Computed values

formula, symmetry, case, method, result
Ca5Ga6O14, "Cmc2_1, no. 36", Zn interstitial defect (Zn(i)), "r2SCAN, against HSE06's band edges", "deepest defect transition level, from the nearer of the VBM and CBM 1.32 eV"
ordered CuIn0.5Ga0.5TeSe, "C2, no. 5", O interstitial defect (O(i)), "the study of a defect (r2SCAN+rVV10, against HSE06's band edges)", "formation energy of the defect with the Fermi level at mid-gap, under growth conditions that favour it 1.81 eV; interstitial E_f at EF = Eg/2 (elemental chemical potential) -0.91 eV"
wurtzite-stannite Cu2CdGeS4, -, -, "a calculation of effective masses (r2SCAN on HSE06+D3's structure, without spin-orbit coupling)", DOS effective mass of electrons mde 0.18 m0; valence-band DOS effective mass 1.16 m0; ⟨mh*⟩ 0.98 m0; minimum energy separation to the next conduction band for states near the CBM 0.59 eV; smallest principal value of the conduction-band effective mass tensor 0.17 m0; m*e along the heaviest axis 0.20 m0
YRu2SiC, "Cmcm, no. 63", -, r2SCAN, bulk elastic modulus 195 GPa